Calculated properties

According to PET-OMAD-S (machine-learned potential), Mg2Y3Al (P-3m1) has a shear modulus (Hill average) of 25.17 GPa, a Young's modulus (Hill average) of 64.01 GPa, an elastic constant C11 of 97.70 GPa, an elastic constant C12 of 28.09 GPa, an elastic constant C13 of 14.96 GPa and an elastic constant C33 of 109.2 GPa.

According to MACE-MPA-0 (machine-learned potential), CaScCu2Ge2 (P-3m1) has a shear modulus (Hill average) of 44.85 GPa, a Young's modulus (Hill average) of 110.1 GPa, an elastic constant C11 of 169.8 GPa, an elastic constant C12 of 45.22 GPa, an elastic constant C13 of 33.51 GPa and an elastic constant C33 of 82.57 GPa.

At the SevenNet-0 (machine-learned potential) level, Ag2In2TeSe3 (C2) shows a shear modulus (Hill average) of 9.35 GPa, a Young's modulus (Hill average) of 26.00 GPa, a highest zone-centre vibration of the computed cell of 181.1 cm⁻¹, an energy of mixing from AgInTe2 and AgInSe2 in the I-42d structure of 3.070 meV/atom, a Poisson's ratio (Hill average) of 0.390 and a longitudinal speed of sound in a polycrystal of 3.071 km/s.

At the PET-MAD-S 1.6 (machine-learned potential) level, Pd8Ga (I4/mmm) shows a shear modulus (Hill average) of 35.09 GPa, a Young's modulus (Hill average) of 98.40 GPa, an elastic constant C11 of 237.1 GPa, an elastic constant C12 of 107.7 GPa, an elastic constant C13 of 157.8 GPa and an elastic constant C33 of 189.7 GPa.

According to EAM (force field), MoPt2Ag (P4/mmm) has a shear modulus (Hill average) of 40.53 GPa, a Young's modulus (Hill average) of 111.9 GPa, an elastic constant C11 of 257.1 GPa, an elastic constant C12 of 101.0 GPa, an elastic constant C13 of 133.5 GPa and an elastic constant C33 of 171.7 GPa.

At the SevenNet-l3i5 (machine-learned potential) level, CaRuPb2O6 (R-3) shows a shear modulus (Hill average) of 37.72 GPa, a Young's modulus (Hill average) of 100.2 GPa, an elastic constant C11 of 157.8 GPa, an elastic constant C12 of 83.33 GPa, an elastic constant C13 of 63.55 GPa and an elastic constant C33 of 143.0 GPa.

According to PET-OMat-S (machine-learned potential), Ba2Zn2O2SeTe (P3m1) has a shear modulus (Hill average) of 20.43 GPa, a Young's modulus (Hill average) of 53.03 GPa, an elastic constant C11 of 79.41 GPa, an elastic constant C12 of 38.13 GPa, an elastic constant C13 of 25.21 GPa and an elastic constant C33 of 63.37 GPa.

According to PET-OMat-S (machine-learned potential), ScAgS2 (P3m1) has a shear modulus (Hill average) of 21.27 GPa, a Young's modulus (Hill average) of 57.81 GPa, an elastic constant C11 of 102.5 GPa, an elastic constant C12 of 45.04 GPa, an elastic constant C13 of 53.10 GPa and an elastic constant C33 of 108.2 GPa.